First-principles data

Formula, Method, Remark, Result
"β-AlInxGa1−xO3 (x = 0.5)–β-(AlxGa1−x)2O3 (x = 0.375) heterointerface, strained to β-Al0.75Ga1.25O3 (010)", a dielectric-dependent hybrid+SOC, -, conduction band offset of β-Al0.75Ga1.25O3 with respect to β-AlIn0.5Ga0.5O3 0.892 eV; theoretical Eg(β-AlIn0.5Ga0.5O3) 5.191 eV; theoretical Eg(β-Al0.75Ga1.25O3) 5.973 eV
"Hg0.0625Cd0.75Mg0.1875Se0.3125Te0.6875–Hg0.4375Zn0.0625Mg0.5Se0.3125Te0.6875 heterointerface, strained to MgS0.125Te0.875 (001)", HSE06+SOC, -, conduction band offset of Hg0.4375Zn0.0625Mg0.5Se0.3125Te0.6875 with respect to Hg0.0625Cd0.75Mg0.1875Se0.3125Te0.6875 -0.110 eV; valence band offset of Hg0.0625Cd0.75Mg0.1875Se0.3125Te0.6875 with respect to Hg0.4375Zn0.0625Mg0.5Se0.3125Te0.6875 0.016 eV; theoretical Eg(Hg0.0625Cd0.75Mg0.1875Se0.3125Te0.6875) 1.310 eV; theoretical Eg(Hg0.4375Zn0.0625Mg0.5Se0.3125Te0.6875) 1.216 eV
"In0.625Al0.375As0.6875P0.3125–InP heterointerface, strained to InP (001)", HSE06+SOC, -, conduction band offset of InP with respect to In0.625Al0.375As0.6875P0.3125 -0.180 eV; valence band offset of In0.625Al0.375As0.6875P0.3125 with respect to InP 0.159 eV; theoretical Eg(In0.625Al0.375As0.6875P0.3125) 1.405 eV; theoretical Eg(InP) 1.384 eV
"In0.6875Al0.3125As0.9375P0.0625–In0.5Ga0.5As0.6875Sb0.3125 heterointerface, strained to InP (110)", HSE06+SOC, -, conduction band offset of In0.5Ga0.5As0.6875Sb0.3125 with respect to In0.6875Al0.3125As0.9375P0.0625 -0.158 eV; valence band offset of In0.6875Al0.3125As0.9375P0.0625 with respect to In0.5Ga0.5As0.6875Sb0.3125 -0.558 eV; theoretical Eg(In0.6875Al0.3125As0.9375P0.0625) 1.083 eV; theoretical Eg(In0.5Ga0.5As0.6875Sb0.3125) 0.367 eV
"In0.5Ga0.5As0.375P0.625–GaAs heterointerface, strained to GaAs (001)", HSE06+SOC, -, conduction band offset of GaAs with respect to In0.5Ga0.5As0.375P0.625 0.019 eV; valence band offset of In0.5Ga0.5As0.375P0.625 with respect to GaAs -0.175 eV; theoretical Eg(In0.5Ga0.5As0.375P0.625) 1.461 eV; theoretical Eg(GaAs) 1.304 eV
AlP/AlAs0.3125P0.6875 on AlAs0.3125P0.6875(001), HSE06+SOC, -, conduction band offset of AlAs0.3125P0.6875 with respect to AlP 0.137 eV; valence band offset of AlP with respect to AlAs0.3125P0.6875 -0.170 eV; theoretical Eg(AlP) 2.128 eV; theoretical Eg(AlAs0.3125P0.6875) 2.094 eV
"KxAg1−xTaO3 (x = 0.5)–K0.5Na0.5Ta0.25Nb0.75O3 heterointerface, strained to PbSn0.5Ti0.5O3 (001)", a dielectric-dependent hybrid+SOC, this method failed a lab check: barrier for electrons, conduction band offset of K0.5Na0.5Ta0.25Nb0.75O3 with respect to K0.5Ag0.5TaO3 -0.585 eV
"In0.25Al0.75As0.4375Sb0.5625–AlSb heterointerface, strained to Al0.8125Ga0.1875Sb (001)", HSE06+SOC, -, conduction band offset of AlSb with respect to In0.25Al0.75As0.4375Sb0.5625 0.279 eV; valence band offset of In0.25Al0.75As0.4375Sb0.5625 with respect to AlSb -0.047 eV; theoretical Eg(In0.25Al0.75As0.4375Sb0.5625) 1.294 eV; theoretical Eg(AlSb) 1.526 eV
"GaN–AlxGa1−xN (x = 0.9375) heterointerface, strained to GaN (0001)", HSE06+SOC, -, conduction band offset of Al0.9375Ga0.0625N with respect to GaN 1.215 eV; theoretical Eg(GaN) 3.223 eV; theoretical Eg(Al0.9375Ga0.0625N) 4.930 eV
"AlxGa1−xN (x = 0.4375)–InxAl1−xN (x = 0.0625) heterointerface, strained to AlN (0001)", HSE06+SOC, -, conduction band offset of In0.0625Al0.9375N with respect to Al0.4375Ga0.5625N 0.431 eV; theoretical Eg(Al0.4375Ga0.5625N) 4.265 eV; theoretical Eg(In0.0625Al0.9375N) 4.974 eV
"InxAl1−xP (x = 0.5625)–AlAs heterointerface, strained to AlAs (001)", HSE06+SOC, -, conduction band offset of AlAs with respect to In0.5625Al0.4375P -0.069 eV; valence band offset of In0.5625Al0.4375P with respect to AlAs -0.137 eV; theoretical Eg(In0.5625Al0.4375P) 2.198 eV; theoretical Eg(AlAs) 1.992 eV
"CdSe1−xTex (x = 0.375)–InAs1−xSbx (x = 0.6875) heterointerface, strained to MgS0.125Te0.875 (110)", HSE06+SOC, a layer has next to no gap; this method failed a lab check: barrier for electrons, conduction band offset of InAs0.3125Sb0.6875 with respect to CdSe0.625Te0.375 -0.192 eV